Computed values

When rhombohedral CN₄Ti₃V₂ (R3m) (P = 3 GPa) is calculated with RPBE, the density of states within about 0.2 eV of the Fermi energy is 0.486 states/eV per atom.
When AuAgPb3 (C2) (-3% uniaxial strain along [001]) is calculated with LDA, the density of states within about 0.2 eV of the Fermi energy is 0.423 states/eV per atom.